First-principles data

- ordered Ba₀.₂₅Sr₀.₇₅ClBr in I4mm: DFT (PBEsol) average electron effective mass 0.39 m₀